Calculated properties

Crystal; Space group; System; Functional; Remark; Result
NiClI; -; isolated sheet, both in-plane lattice constants changed by +2.4%; HSE; doubtful; magnetic moment 0.67 μB per atom
SnWO5; I4mm; at 1.5 GPa; GGA-PBE; -; "lattice constant a 5.333 Å; lattice constant c 9.278 Å; density 4.814 g/cm³; mean distance to the nearest neighbour 1.867 Å"
ZnSiN2; R3m; -; vdW-DF-C09; -; lowest optical phonon at the zone centre (negative if imaginary) 159.6 cm⁻¹
Al2GaScN4; Cm; uniaxially strained by -4.5% along [010]; GGA-PBE; -; volume 11.7 Å³ per atom
W5TaN6; Cm; -; PET-OMat-S (machine-learned potential); -; formation energy -0.38 eV per atom
B2 GaNi; Pm-3m; -; GGA-PBE; without LO-TO splitting; highest zone-center phonon 199 cm⁻¹
NaAgSe; P4/nmm; -; revPBE; doubtful: the gap is so narrow that the bands may be inverted; hole mass (harmonic mean over directions) 0.157 m_e
CoWP; Pnma; +3% biaxial strain in the (001) plane; GGA-PBE; -; "longest distance from W to its first shell of neighbours 3.179 Å; strain normal to the (001) plane -2.238 %"